polar orthorhombic (Pca21) HfO2 (monodomain (101) film at a biaxial strain of -3%, Voigt axes set with 1 on the long axis and 3 on the polarization vector counted from the fluorite structure) was studied in r2SCAN+rVV10, where its clamped-ion term e33^(0) equals 0.63 C/m², its relaxed-ion minus clamped-ion piezoelectric constant e33 equals -2.50 C/m² and its elastic stiffness coefficient C33, clamped-ion contribution equals 478 GPa.
Within r2SCAN+rVV10, wurtzite AlN with Mg on 8.33% of the cation sites and Ti on 8.33% of the cation sites ((0001) film at -2% biaxial strain, one quasi-random Al40Mg4Ti4N48 cell, single domain) is found to have a clamped-ion term e33^(0) of -0.59 C/m², a relaxed-ion minus clamped-ion piezoelectric constant e33 of 1.97 C/m² and an elastic stiffness coefficient C33, clamped-ion contribution of 475 GPa.
Ba-substituted polar orthorhombic ZrO2 with Ba on 3.12% of cation sites and 1.56% of the O sites vacant to compensate it ((001) film, -1% biaxial strain, Zr31BaO63 SQS cell, single domain, axis 1 = long axis, axis 3 ∥ P (fluorite reference)) was studied in r2SCAN+rVV10, where its clamped-ion term e33^(0) equals 0.63 C/m², its relaxed-ion minus clamped-ion piezoelectric constant e33 equals -1.96 C/m² and its elastic stiffness coefficient C33, clamped-ion contribution equals 414 GPa.
Lu-substituted polar orthorhombic ZrO2 with Lu on 6.25% of cation sites and 1.56% of the O sites vacant to compensate it ((111) film, +2% biaxial strain, Zr30Lu2O63 SQS cell, single domain, axis 1 = long axis, axis 3 ∥ P (fluorite reference)) was studied in r2SCAN+rVV10, where its clamped-ion term e33^(0) equals 0.58 C/m², its relaxed-ion minus clamped-ion piezoelectric constant e33 equals -1.86 C/m² and its elastic stiffness coefficient C33, clamped-ion contribution equals 406 GPa.
Within r2SCAN+rVV10, polar orthorhombic (Pca21) HfO2 with Ba on 6.25% of the cation sites and compensating vacancies on 3.12% of the O sites (stress-free, one quasi-random Hf30Ba2O62 cell, single domain, axis 1 the long one and 3 along the polarization as counted from fluorite) is found to have a clamped-ion term e33^(0) of 0.53 C/m², a relaxed-ion minus clamped-ion piezoelectric constant e33 of -2.01 C/m² and an elastic stiffness coefficient C33, clamped-ion contribution of 420 GPa.
Within r2SCAN+rVV10, wurtzite Al0.75Sc0.25N with 8.33% Y on the cation sublattice (film orientation (0001), +2% biaxial strain, single quasi-random Al32Sc12Y4N48 supercell, mono-domain) is found to have a clamped-ion term e33^(0) of -0.36 C/m², a relaxed-ion minus clamped-ion piezoelectric constant e33 of 3.27 C/m² and an elastic stiffness coefficient C33, clamped-ion contribution of 342 GPa.
Within r2SCAN+rVV10, Bi-substituted polar orthorhombic ZrO2 with Bi on 6.25% of cation sites and 1.56% of the O sites vacant to compensate it (stress-free, one Zr30Bi2O63 SQS, monodomain, 1 = long axis, 3 = polarization direction with fluorite as the nonpolar reference) is found to have a clamped-ion term e33^(0) of 0.66 C/m², a relaxed-ion minus clamped-ion piezoelectric constant e33 of -2.18 C/m² and an elastic stiffness coefficient C33, clamped-ion contribution of 406 GPa.
Pca2_1 ZrO2:(Y,Ge) with 6.25% Y and 3.12% Ge on the cation sublattice and 1.56% charge-compensating V_O on the O sublattice (stress-free, one Zr29Y2GeO63 SQS, monodomain, 1 = long axis, 3 = polarization direction with fluorite as the nonpolar reference) was studied in r2SCAN+rVV10 (remark: functionals disagree widely), where its clamped-ion term e33^(0) equals 0.59 C/m² and its relaxed-ion minus clamped-ion piezoelectric constant e33 equals -1.76 C/m².
Within r2SCAN+rVV10, substoichiometric polar Pca2_1 HfO2 with uncompensated oxygen vacancies occupying 3.12% of the O sublattice (Hf32O62 cell, single-domain (001) film at -2% equibiaxial strain, index 1 for the long axis and 3 for the direction of polarization with respect to fluorite) is found to have a clamped-ion term e33^(0) of 0.67 C/m², a relaxed-ion minus clamped-ion piezoelectric constant e33 of -1.79 C/m² and an elastic stiffness coefficient C33, clamped-ion contribution of 457 GPa.
Within r2SCAN+rVV10, polar orthorhombic ZrO2 (space group 29) with a cation-site Si fraction of 6.25% ((111) film, 0% biaxial strain, Zr30Si2O64 SQS cell, single domain, axis 1 = long axis, axis 3 ∥ P (fluorite reference)) is found to have a clamped-ion term e33^(0) of 0.54 C/m², a relaxed-ion minus clamped-ion piezoelectric constant e33 of -2.14 C/m² and an elastic stiffness coefficient C33, clamped-ion contribution of 448 GPa.
Lu-substituted polar orthorhombic Hf0.5Zr0.5O2 with Lu on 12.5% of cation sites and 3.12% of the O sites vacant to compensate it (stress-free, one Hf14Zr14Lu4O62 SQS, monodomain, 1 = long axis, 3 = polarization direction with fluorite as the nonpolar reference) was studied in r2SCAN+rVV10 (remark: functionals disagree widely), where its clamped-ion term e33^(0) equals 0.51 C/m² and its relaxed-ion minus clamped-ion piezoelectric constant e33 equals -1.15 C/m².
Within r2SCAN+rVV10, wurtzite GaN doped with Hf (12.5% of cation sites), charge-compensated by cation vacancies (4.17% of cation sites) (zero stress, single Ga40Hf6N48 SQS, monodomain state) is found to have a clamped-ion term e33^(0) of -0.80 C/m², a relaxed-ion minus clamped-ion piezoelectric constant e33 of 2.23 C/m² and an elastic stiffness coefficient C33, clamped-ion contribution of 421 GPa.